First-principles data

| compound | system | theory | remark | quadrupole coupling C_Q of ⁶⁷Zn [MHz] | field-gradient asymmetry η |
|---|---|---|---|---|---|
| amorphous InGaZnO4 | Zn atom (bonded to 4 O; 3.85 Å from the defect) at an O vacancy (charge +2; the missing O was bonded to 1 In, 1 Ga and 1 Zn; nearest metals Ga at 2.1 Å, Zn at 2.1 Å, In at 2.5 Å, Ga at 3.0 Å and Zn at 3.4 Å) | r²SCAN | such values missed their lab check; a learned potential made the glass | 19.4 | 0.77 |